When $\mathrm{N_{O}}$-$\mathrm{N_{O}}$ in zincite (ZnO) (charge -1, spin 1/2, about Cs symmetry, nucleus: Zn with 1 N at 1.93 Å and 3 O at 2.00 to 2.01 Å, 1.93 Å from the atom with the most spin, mean of 2 alike) is calculated with PBEsol on HSE06 geometries (remark: the isotropic part lacks core polarization), the ⁶⁷Zn isotropic hyperfine interaction A$_{iso}$ is -13.6 MHz and the ⁶⁷Zn dipolar hyperfine coupling T (A∥ = a$_{iso}$ + 2T) is -1.65 MHz.